[HSE06] MgCdSnSeS2 [Cm]: mean distance from S to its 6 nearest neighbours = 2.765 Å, mean distance from Se to its 6 nearest neighbours = 2.869 Å
[r2SCAN+D3(BJ)] monoclinic Zr3SeS2H3Cl3 [#8]: mean distance from S to its 6 nearest neighbours = 2.599 Å, mean distance from Se to its 6 nearest neighbours = 2.706 Å
[r2SCAN+D3(BJ)] monoclinic ScSb3Se4S2 [#6]: mean distance from S to its 6 nearest neighbours = 2.892 Å
[PBEsol] monoclinic In6As2SeS3 [#5]: mean distance from S to its 6 nearest neighbours = 2.809 Å, mean distance from Se to its 6 nearest neighbours = 2.874 Å
[HSE06] orthorhombic Ba4SeS2Te [#47]: mean distance from S to its 6 nearest neighbours = 3.322 Å
[r2SCAN] orthorhombic SrPb4Se4S [#71]: mean distance from S to its 6 nearest neighbours = 3.044 Å
[r2SCAN] SrPb4Se2S3 [Immm]: mean distance from S to its 6 nearest neighbours = 3.021 Å
[r2SCAN] SrMg4S2O3 [Cm]: mean distance from S to its 6 nearest neighbours = 2.705 Å, mean distance from O to its 6 nearest neighbours = 2.399 Å
[HSE06] orthorhombic Sr4SeTeS2 [#65]: mean distance from S to its 6 nearest neighbours = 3.139 Å
[r2SCAN] La6N2O2Se3S [Cm]: mean distance from S to its 6 nearest neighbours = 3.170 Å, mean distance from Se to its 6 nearest neighbours = 3.170 Å
[r2SCAN] Sr2Ca4TeS5 [C2]: mean distance from S to its 6 nearest neighbours = 2.945 Å
[r2SCAN] monoclinic Pb2Sn2S3Se [#8]: mean distance from S to its 6 nearest neighbours = 2.985 Å
[r2SCAN] monoclinic SrCaSn2S4 [#10]: mean distance from S to its 6 nearest neighbours = 2.940 Å
[r2SCAN] monoclinic Na2LaBiSe3S [#6]: mean distance from S to its 6 nearest neighbours = 2.952 Å, mean distance from Se to its 6 nearest neighbours = 3.018 Å
[r2SCAN] monoclinic Na2AcYTe2S2 [#10]: mean distance from S to its 6 nearest neighbours = 3.157 Å, mean distance from Te to its 6 nearest neighbours = 3.135 Å
[r2SCAN] monoclinic Na2YScS4 [#10]: mean distance from S to its 6 nearest neighbours = 2.782 Å
[PBEsol] monoclinic Mg4GeSe2S3 [#8]: mean distance from S to its 6 nearest neighbours = 2.643 Å, mean distance from Se to its 6 nearest neighbours = 2.707 Å
[r2SCAN] monoclinic PbSnSSe [#11]: mean distance from S to its 6 nearest neighbours = 2.982 Å
[HSE06] monoclinic Ca6Se4S [#5]: mean distance from S to its 6 nearest neighbours = 2.888 Å, mean distance from Se to its 6 nearest neighbours = 2.950 Å
[HSE06] monoclinic Pb2Sn2Se2STe [#8]: mean distance from S to its 6 nearest neighbours = 3.000 Å, mean distance from Se to its 6 nearest neighbours = 3.083 Å
[PBEsol] Mg2Ge4TeS2Se3 [Cm]: mean distance from S to its 6 nearest neighbours = 2.697 Å, mean distance from Te to its 6 nearest neighbours = 2.917 Å